crystal, space group, case, theory, result, experimental value
Ba₃Nb₂O₇, "I4/mmm, #139", -, DFT (r2SCAN), density 6.50 g/cm³; cohesive energy 6.31 eV/atom; states at Fermi level 0.23 per eV per atom, -
Zn₄Te₃Se, "P4̄3m, #215", interstitial Mg (Mgᵢ), "r2SCAN+rVV10, against HSE06's band edges", "defect's deepest level, from the nearer band edge 0.33 eV", -
Mg13In3, P-6m2, -, DFT (r2SCAN), shear modulus 17 GPa; Young's modulus 46 GPa, -
LiZnSb, "P6₃mc, #186", -, HSE06+D3, calculated least direct gap 1.00 eV; calculated band gap with spin-orbit coupling 0.67 eV; density 5.64 g/cm³; energy above competing phases -68 meV/atom, density 5.222 g/cm³ (GaGeLi type)